{"compound": "an adatom of Ti on free-standing monolayer WS2 (2H) under 4% biaxial tension", "method": "DFT-HSE06", "remark": "such sites, shapes and spins missed their lab check", "z(Ti) − z(outer atomic plane), charge state q = +1 [Å]": 1.48, "Ti Bader charge, charge state +1 [e]": 1.27, "net magnetic moment from spin at q = 0 [Bohr magnetons]": 0.0, "nearest-neighbour Ti–S distance in charge state 0 [Å]": 2.13, "Ti Bader charge, charge state 0 [e]": 1.43}
{"compound": "pseudomorphic Fe overlayer on Ir(111)", "method": "rev-vdW-DF2", "remark": "the same calculation in r2SCAN+rVV10 missed its lab check on wetting; a layer relaxed to another structure in this method", "layer-resolved formation energy per atom, ML 2, relative to unstrained bulk metal [eV]": 0.08, "layer-resolved formation energy per atom, ML 3, relative to unstrained bulk metal [eV]": 0.23}
{"compound": "β-phase Si3N4(0001) with mixed surface termination, 6.0 NH2 plus 6.0 NH per nm²", "system": "etch step (*N)2(*NH)Si(NH2) + HI(g) → (*N)2(*NH)SiI + NH3(g) (HI replacing NH2), 1.50 nm^2 surface supercell", "method": "ωB97M-V//r2SCAN+rVV10", "remark": "not checked against measurements", "overall reaction energy, separated reactants to separated products [eV]": -0.33, "reaction energy from the separated reactants to the adsorbed products, before desorption [eV]": -0.61, "E_des of the gaseous product [eV]": 0.28}
{"compound": "amorphous phase of In-Ga-Zn-O with 4:2:3 cation stoichiometry", "system": "Zn atom (bonded to 4 O; 2.73 Å from the defect) at an O vacancy holding two H (charge 0; as two H on metals; the missing O was bonded to 3 In; nearest metals In at 1.9 Å, In at 2.2 Å, In at 2.3 Å, Zn at 2.9 Å and Zn at 3.2 Å)", "method": "DFT-r2SCAN", "remark": "not checked against measurements; a learned potential made the glass; with the core hole its sign may differ", "Zn 1s binding energy shift in the initial-state approximation, relative to the Zn mean in the pristine film [eV]": -0.02, "change in the atom's initial-state Zn 1s binding energy on introducing the defect [eV]": 0.09}
{"compound": "clean (110) surface of RuAl", "system": "Mo atom (in F5Mo; bonded to 5 F, and to Ru of the surface) of reacted MoF6 (split into F5Mo (on Al and Ru) and F (on Al and Ru)), adsorbate coverage of 1.00 per nm²", "method": "r2SCAN ΔSCF on r2SCAN+rVV10 geometries", "remark": "its lab check passed, but had no case like this; its calibration, in a metal, may not carry over; other products may be lower; less sure for a transition metal in a compound", "Mo 3d5/2 core-electron binding energy (CEBE) from EF on a scale anchored to one measured line [eV]": 230.05}
{"compound": "wurtzite ZnO", "space_group": "P63mc", "system": "Ga migration by the vacancy mechanism, path: the lowest for long-range travel within one plane, on Zn's site, paired with a vacancy of Zn, charge -1", "method": "DFT-r2SCAN", "remark": "not checked against measurements", "barrier height for migration [eV]": 1.50}
{"compound": "rocksalt-structured GaN with 16.7% of its cation sites taken by Mg and 8.33% by Nb", "system": "fully relaxed, single Ga36Mg8Nb4N48 SQS", "method": "DFT-r2SCAN", "remark": "not checked against measurements", "unit-cell dimension a [Å]": 4.269}
{"compound": "pentamolybdenum trisilicide", "space_group": "I4/mcm", "system": "V_{Si}, Si site with multiplicity 4 and Wyckoff letter a", "method": "r2SCAN + defect scattering theory", "remark": "not checked against measurements; may not be converged with the cell's size", "average residual resistivity per at.% over crystal directions, dilute limit [μΩ cm per at.%]": 15.8, "dρ_0,a/dc (c → 0) [μΩ cm per at.%]": 14.1, "c-axis residual resistivity per atomic percent in the dilute limit [μΩ cm per at.%]": 19.2}